First-principles data

Compound & Symmetry & System & Functional & Remark & Total magnetic moment per cell [μ_B] & Maximum local spin moment [μ_B] \\
\hline
alpha-quartz GeO2 & - & Ni replacing Ge, 11.1% Ni doping & DFT (PBEsol) & - & 4 & 1.971 \\
niobium vanadium oxide Nb2VO6 & P42/mnm, No. 136 & neutral O vacancy defect (site 1 of 2), periodic cell with 36 atoms & HSEsol & not the ground state & 12 & 2.139 \\
AlBAs2 & P-4m2 & C substituting for B, 1 in 8 & AM05 & doubtful & 0.104 & 0.011 \\
magnesium zinc oxide MgZn7O8 & C2, No. 5 & neutral Zn vacancy defect (site 4 of 4), periodic cell with 32 atoms & r²SCAN+D3(BJ)-ATM & - & 2 & 0.314 \\